DFT results

crystal  symmetry  case  functional  remark  ionization energy [eV]
brizziite (sodium antimonate)  -  (11-20) surface, 8.0 Å slab  DFT (LDA)  -  7.16
SrCrO4 (strontium chromate)  P2_1/c, #14  (001) surface, 10.3 Å slab  DFT-PBE  doubtful  7.36
InGaNAs(11-20) slab  P3m1, #156  7.5 Å slab  DFT-PBEsol  -  5.09
ordered ZnSe0.5S0.5(11-20) slab  P3m1, #156  9.7 Å slab  r²SCAN+rVV10  -  6.14